formula & symmetry & case & method & result \\
\hline
Ti2WNbC4 & P4mm, #99 & - & PBEsol & mean density of states in a window of roughly ±0.2 eV centred on EF 0.351 states/eV per atom; polycrystalline shear modulus in the Voigt-Reuss-Hill approximation 210.6 GPa; aggregate Young's modulus Y (VRH) 515.1 GPa; C11 577.5 GPa; C12 224.9 GPa; C13 126.5 GPa \\
LiGaSeS & I212121, #24 & (001) in-plane biaxial strain of +1.5% & optB88-vdW & ΔE vs. the undeformed cell 1.207 meV atom⁻¹; mean biaxial stress (tension positive) 0.596 GPa \\
V6Sn2O & Fm-3m, #225 & - & r²SCAN & mean density of states in a window of roughly ±0.2 eV centred on EF 1.359 states/eV per atom \\
YScAlN3 & C2/m, #12 & - & MACE-MPA-0 (machine-learned potential) & bulk modulus 177 GPa \\
BeMn3Te4 & P3m1 & on the lattice of BeCd3Te4 & HSE06 & magnetic moment 1.9 Bohr magnetons per atom \\
ScVF6 & Fm-3m & - & PBEsol & Hill-averaged Poisson ratio 0.309; longitudinal sound velocity vl (polycrystalline) 7.632 km s⁻¹; shear sound speed (polycrystalline) 4.016 km s⁻¹; θD from elastic constants 540.2 K \\
ZrTiGe & I4/mmm, #139 & - & OFR2 & mean density of states in a window of roughly ±0.4 eV centred on EF 0.982 states/eV per atom \\
Sc6Ga2C & Fm-3m & - & PBEsol & longitudinal sound velocity vl (polycrystalline) 6.203 km s⁻¹; shear sound speed (polycrystalline) 3.764 km s⁻¹; θD from elastic constants 465.5 K \\